{"formula": "CuLi₂Sn₂", "sg": "P-3m1", "xc": "r2SCAN, for the best-conducting or the mean polarisation", "remark": "above a zero of ε1 at 1.71 eV that is too damped to count", "ħω_p of the lowest plasmon (most conductive polarisation or polarisation average) [eV]": 13.51}